Calculated properties

InAl3P3Sb (R3m), (11-20) surface, 6.1 Å film by DFT-r2SCAN → ionization potential 5.32 eV
Y₄IrAg₃(110) (P4/mmm, tetragonal), 12.4-Å-thick slab by r²SCAN+rVV10 → γ_surf 1.24 J/m²
Si₂OSe₃ (C2/m, monoclinic) by rVV10 → CBM effective mass 0.87 m0
PdNi₇Ge₄ (Pm, monoclinic), Ir_Ni (site 2 of 7), on 1 of 14 sublattice sites by vdW-DF → density of states N(E) averaged over approximately EF ± 0.4 eV 0.451 states/eV per atom